Simulation summary

Within ωB97M-V//r2SCAN+rVV10, the etch step (*Si)2(*SiH)Si(OH) + H2O(g) + H2O(g) → (*Si)2Si(OH)2 + *SiH2 + H2O(g) (H2O breaking the Si-Si dimer bond, with a second H2O as the proton's relay) on half-OH, half-H terminated Si(100)-(2×1) surface (one of each per dimer, every OH on the same side of the row) (1.18 nm² cell) (remark: r2SCAN+rVV10 missed its lab check on barriers; a higher saddle may lie on the way) is found to have an intrinsic barrier from the adsorbed state of 1.71 eV, an ETS relative to the separated reactants of 0.46 eV and a barrier for the reverse step, starting from the adsorbed products of 1.93 eV. Within HSE06, Ti at an interstitial site in monoclinic Ga2O3 (with the pure elements as reservoirs) (remark: a lower state may be missing; a hybrid suits this metal reservoir poorly; not checked against measurements) is found to have an energy of defect formation with the Fermi level at the gap centre of -3.43 eV, a lowest-formation-energy charge state at midgap of 4 e, a defect formation energy at the valence band maximum (q = +4) of -11.88 eV, a defect formation energy at the valence band maximum (q = +3) of -9.01 eV and a defect formation energy at the valence band maximum (q = +2) of -5.30 eV. Within r²SCAN, missing O atom with H added, near the boundary of amorphous HfO2 on amorphous InGa3Zn2O8 (1.0 Å into the amorphous HfO2 from interface 1) (remark: one site in one model; one charge is only metastable; the passivant doesn't stay bonded at the defect; includes a wider rearrangement of the stack; the same calculation in HSE06 missed its lab check) is found to have a +3/+1 CTL referenced to the VBM of amorphous InGa3Zn2O8 of 2.45 eV. Within LDA, polar orthorhombic (Pca21) Hf0.5Zr0.5O2 with Sn on 6.25% of the cation sites and uncompensated vacancies on 1.56% of the O sites (stress-free, one quasi-random Hf15Zr15Sn2O63 cell, single domain, axis 1 the long one and 3 along the polarization as counted from fluorite) (remark: not checked against measurements) is found to have a C11 of 383 GPa, a C22 of 377 GPa, a C33 of 369 GPa, a C23 of 125 GPa, a C13 of 116 GPa and a C12 of 150 GPa. the electron-impact fragmentation of AlH2Cl gas into the cation AlH2⁺ and the atomic anion Cl⁻ was studied in ωB97M-V//ωB97X-D3(BJ) (remark: not checked against measurements), where its thermochemical threshold Eth(0 K) equals 8.59 eV. Sn substituting for Te in rhombohedral Sb2Te3 (space group No. 166) (on the 6c site with 3 Sb neighbours at a mean 3.00 Å) was studied in DD-RSH-CAM (remark: a lower state may be missing; a further charge may be stable; this method missed its lab check), where its most positive thermodynamically stable charge state equals 0.00 e and its lowest stable net charge equals -2 e. Within LAK on r2SCAN geometries, an O atom (bonded to 2 In and 2 Ga; 3.77 Å from the defect) at interstitial H (charge +1; as a hydroxyl; nearest metals Ga at 2.4 Å, Ga at 2.4 Å, Ga at 2.7 Å, Ga at 2.8 Å and Ga at 3.0 Å) in amorphous In-Ga-O with In:Ga = 1:2 (remark: such values missed their lab check; a learned potential made the glass; includes a lasting rearrangement of the glass; the sign means little, as η is near 1) is found to have a nuclear quadrupole coupling constant C_Q of ¹⁷O of -1.80 MHz. Intact adsorbed EtOH on bare, distorted (100) surface of cubic TaN (coverage 0.65 per nm²) was studied in r2SCAN on r2SCAN+rVV10 geometries (remark: the thin slab distorts; the surface is metastable, as it has a lower form), where its post-adsorption work function φ equals 2.77 eV. A Ga atom (neighbours O at 1.85, 1.93, 2.02 and 2.03 Å; H at 1.61 Å; nearest metal Ga at 2.72 Å; 1.61 Å from the defect) at an O vacancy holding one H (charge +1; as H on metal; the missing O was bonded to 3 Ga; nearest metals Ga at 1.9 Å, Ga at 2.4 Å, Ga at 2.6 Å, Ga at 3.0 Å and Zn at 3.3 Å) in amorphous Ga-Zn-O with Ga:Zn = 2:1 was studied in LAK ΔSCF on r2SCAN geometries (remark: not checked against measurements; a learned potential made the glass; includes a lasting rearrangement of the glass; without the cell's charged background, about 0.2 eV higher per unit of positive charge), where its Ga 2p core-level binding energy shift relative to the Ga average in the defect-free film equals -0.97 eV. Within r2SCAN + Boltzmann transport, CrB-type MoB (remark: this method missed its lab check) is found to have an electrical resistivity due to phonon scattering at 373 K, current along a of 21.3 μΩ-cm, a b-axis phonon-limited resistivity at 373 K of 16.6 μΩ-cm, an electron-phonon resistivity at 373 K along [001] of 14.0 μΩ-cm and an average electrical resistivity over crystal directions at 373 K, phonon scattering only of 16.8 μΩ-cm. Within r²SCAN, Ga migration by the interstitial mechanism in cubic Y2O3 (space group Ia-3) (path: the lowest for long-range travel, charge +1) (remark: a rival form or path lies close; not checked against measurements) is found to have a lowest eigenvalue of the saddle-point elastic dipole tensor relative to the orientation-averaged ground state (positive for lattice expansion) of 2.6 eV, a ΔP2 (ΔP1 ≤ ΔP2 ≤ ΔP3), principal values of the saddle-point elastic dipole minus the orientation-averaged ground-state dipole, positive = expansive of 4.5 eV and a largest eigenvalue of ΔPij = Pij(saddle) − ⟨Pij(ground state)⟩ averaged over orientations (positive for lattice expansion) of 8.7 eV. The reaction Si-O + H2O → Si-OH + H-O of one molecule with one Si-O bond in a-Hf2Si2O5N2 (at one 1.62 Å bond picked for a low transition state and for a low product, with the attacked Si bonded to 3 O and 1 N, and the leaving O to 2 Si at an angle of 132° to the bond, with the molecule beside it, before it reacts) was studied in r2SCAN+rVV10 (remark: a learned potential made the glass; other bonds change too), where its r(Si_attacked–O_leaving) equals 1.65 angstrom, its Si–O distance (attacked atom to the molecule's O) equals 3.40 angstrom, its separation between the incoming molecule's O and the transferred H equals 0.99 angstrom and its internuclear distance r from the migrating H to the leaving-group O equals 1.79 angstrom. Within HSE06 on r2SCAN+rVV10 geometries, Zn-Nb co-doped wurtzite GaN with 33.3% Zn and 16.7% Nb on the cation sites (stress-free, one quasi-random Ga24Zn16Nb8N48 cell) (remark: this method missed its lab check) is found to have a calculated band gap (counting any defect levels) of 1.8 eV. Mo(CO)6 adsorbed on bare C54-phase TiSi2(001) (1.57 nm² cell) was studied in r2SCAN+rVV10 (remark: includes a rearrangement of the surface; the adsorbed molecule has a nearly broken bond; the slab has a lower form), where its dipole moment change per cell upon adsorption (positive end outward = positive) equals -0.83 e Å, its ΔΦ equals 0.93 eV, its zero-point vibrational energy correction to E_ads equals -0.01 eV and its entropy of adsorption in the harmonic approximation at 250 °C and 1 bar equals -236 J/(mol K). Within DD-r2SCAN, Rh substituting for Si in β-SiC (in its lowest form at each charge) (remark: the spin is unsure; not checked against measurements) is found to have a (0/-) charge transition level above the VBM of 2.34 eV, a pressure coefficient of the (0/-1) transition level relative to the valence band maximum of 7 meV/GPa and a d[EC − ε(0/-1)]/dP of -9 meV/GPa. Hf(OEt)4 adsorbed on bare TiN(100) (coverage 0.56 per nm², intact) was studied in r2SCAN+rVV10, where its shortest bond length between an O atom of the adsorbate and an Ti atom of the surface equals 2.19 angstrom, its shortest bond length between an Hf atom of the adsorbate and an N atom of the surface equals 1.98 angstrom, its largest Δr(Hf–O) upon adsorption equals 0.154 angstrom and its largest Δr(C–O) upon adsorption equals 0.015 angstrom. Within r²SCAN, a vacancy of O in HfSiO4 (space group I41/amd) (net spin 0 μB at charge -2 and 1 μB at charge -3) (remark: the spin is unsure; a lower electronic state was found; such values missed their lab check) is found to have a lattice relaxation energy in charge state -2, starting from the relaxed structure of charge state -3 of 0.87 eV, a Huang–Rhys factor for lattice relaxation after the charge-state change -3 → -2, evaluated in charge state -2 of 18, an effective phonon energy ħΩ in charge state -2, along the -2/-3 configuration coordinate of 37 meV, a lattice relaxation energy in charge state -3, starting from the relaxed structure of charge state -2 of 0.76 eV, a Huang–Rhys factor for lattice relaxation after the charge-state change -2 → -3, evaluated in charge state -3 of 16 and an effective phonon energy ħΩ in charge state -3, along the -2/-3 configuration coordinate of 36 meV. the clean m-HfO2(-111) surface with an adsorbed Mo_4 cluster (lowest form found, unreacted with the surface) was studied in HSE06+D3(BJ)//r2SCAN+rVV10 (remark: the same calculation in r2SCAN+rVV10 missed its lab check; rests on an intact structure that is metastable against reacting with the surface; the program warned about an electronic state), where its Eb = [n E_adatom/slab − E_cluster/slab − (n − 1) E_slab]/n equals 2.00 eV. Within RPBE at r2SCAN's lattice, a complex of a Zn vacancy and H at an interstitial site in ZnO (charge -1, Cs symmetry) (remark: further local modes may be missing) is found to have a d(H–O) at the defect of 0.991 angstrom and a d(H···O) from the defect H to the closest acceptor it faces of 2.31 angstrom. Within r2SCAN on rescaled PBEsol geometries, a freestanding (111) thin film (t = 2.2 nm) of Co (space group No. 225) (11 atomic layers, 300 K, current along [1-21]) (remark: not checked against measurements) is found to have a ballistic-limit G/W of 31.1 G₀/nm, a Sharvin conductance per unit area of 1.08 ×10¹⁵ S/m², a ballistic conductance per unit area relative to bulk of 0.853, a conductivity relative to bulk at the same constant relaxation time of 0.856 and a majority-spin fraction of the ballistic conductance of 49 %. An O atom (bonded to C, and to Si of the surface; accepting an H bond from O) of intact adsorbed hexafluoroacetylacetone (enol) on bare Pnma-NiSi(010) (shortest cell edge along b) (coverage 0.89 per nm²) was studied in r2SCAN ΔSCF on r2SCAN+rVV10 geometries (remark: not checked against measurements; the thin slab distorts; the surface is metastable, as it has a lower form), where its core-level O 1s binding-energy shift (relative to O bonded to C in gaseous Hhfac, after adding the adsorbate-free surface's work function) equals -1.85 eV, its initial-state part of the O 1s shift (relative to O bonded to C in gaseous Hhfac, after adding the adsorbate-free surface's work function) equals 0.53 eV and its final-state (screening) part of the O 1s shift (relative to O bonded to C in gaseous Hhfac, after adding the adsorbate-free surface's work function) equals -2.38 eV. the Mn(CO)4⁻ + CO⁺ ion-pair channel of gas-phase Mn(CO)5 under electron impact was studied in r2SCAN-D4//ωB97X-D3(BJ) (remark: not checked against measurements), where its thermochemical threshold Eth(0 K) equals 13.37 eV. Within transition-state theory on PBEsol with r2SCAN+rVV10's prefactor, the Co monomer on Mo(110) with a quarter of the first-layer atoms replaced by Sn (remark: not checked against measurements; the added element's arrangement is assumed) is found to have a site-to-site jump frequency per path along the easiest direction at 25 °C of 7.8e-07 s⁻¹, a site-to-site jump frequency per path along the easiest direction at 100 °C of 0.0042 s⁻¹, a site-to-site jump frequency per path along the easiest direction at 250 °C of 76 s⁻¹ and a site-to-site jump frequency per path along the easiest direction at 400 °C of 17000 s⁻¹. Within rev-vdW-DF2//r2SCAN+rVV10, O adatom on H-terminated Ge(110) (one H per top-layer Ge atom) (coverage 0.74 per nm², reacted: OH (with H from the surface, on Ge)) (remark: not checked against measurements; other products may be lower) is found to have a reaction energy for chemisorption from the gas, with reaction at the surface (negative = exothermic) of -5.60 eV.